First-principles data

Formula	Space group	Theory	Remark	Ratio of bulk to shear moduli (K/G)	Compressional wave velocity [km/s]	S-wave velocity VS [km/s]	Debye velocity [km/s]	T_Debye [K]	Minimal lattice thermal conductivity (k_min) [W/(m K)]	experimental value
Na(N2H4)2(BH4)	Cc	r2SCAN	-	2.45	4.27	2.19	2.46	361	1.2	-
ZnMnTiS4	Imma	r2SCAN	metallic, and in good metals electrons carry most of the heat	2.48	5.73	2.94	3.29	368	0.91	-
Hf5RuRh4	P4/mmm	r2SCAN	metallic, and in good metals electrons carry most of the heat	5.23	4.23	1.65	1.87	216	0.63	-
Sc3Ni7Ga2	R-3m	r2SCAN	metallic, and in good metals electrons carry most of the heat	2.06	6.03	3.27	3.65	456	1.2	-
Cu2FeGa	P4/mmm	r2SCAN	metallic, and in good metals electrons carry most of the heat	2.24	5.19	2.75	3.07	397	1.1	-
Ba2In2O5	C2/m	r2SCAN	-	2.06	4.60	2.50	2.79	322	0.80	-
Sc2NiAg	Fm-3m	r2SCAN	metallic, and in good metals electrons carry most of the heat	3.07	4.94	2.36	2.65	302	0.79	-
Sc5Ir6Al	Immm	r2SCAN	metallic, and in good metals electrons carry most of the heat	2.06	5.08	2.76	3.08	364	0.93	-
titanium(II) oxide	P1	r2SCAN+U	-	1.54	7.57	4.46	4.95	661	1.9	TiO (cubic, Fm-3m): Debye temperature 612 K
Zn2ScAsO6	C2/c	r2SCAN	-	2.77	6.82	3.37	3.78	505	1.5	-
Zr2NiN	Cmcm	r2SCAN	metallic, and in good metals electrons carry most of the heat	2.69	6.12	3.05	3.42	418	1.1	-
Y2Ru3Al	P63/mmc	r2SCAN	metallic, and in good metals electrons carry most of the heat	3.24	5.06	2.37	2.66	302	0.79	-
MoPd4Ag	Pmmm	r2SCAN	metallic, and in good metals electrons carry most of the heat	2.54	4.96	2.52	2.83	339	0.91	-
Ni8Zn2Sn	C2/m	r2SCAN	metallic, and in good metals electrons carry most of the heat	2.60	5.46	2.75	3.09	405	1.2	-
Dy2Co(SO4)2(TeO3)2	P-1	r2SCAN+U	-	1.65	4.11	2.38	2.64	330	0.87	-
Bi2W3O10(TeO3)2	C2/c	r2SCAN	-	1.38	3.82	2.32	2.56	317	0.81	-